Computed values

FeNbTe₂ (#156) by r2SCAN+rVV10 → formation energy -0.3 eV per atom